Q: What does DFT-r2SCAN give for BeCuLi₂ (space group F-43m)?
A: The formation energy is 0.1 eV/atom.

Task: estimate the r2SCAN+rVV10 result for Ba2ZrSe4 (space group P42/ncm).
Answer: static dielectric constant 34

Task: estimate the DFT-r2SCAN result for orthorhombic LaLuO₃.
Answer: mean lattice thermal conductivity with one isotope of each element at 300 K by the Boltzmann equation in r2SCAN 2.82 W/(m K) and share of the heat-carrying phonons' scattering that is by four-phonon collisions at 300 K by the Boltzmann equation in r2SCAN 18 %

Q: What does DFT-HSE06 give for Hg₄B₄O₈·H₂O (space group C2)?
A: The calculated least direct gap is 4.33 eV.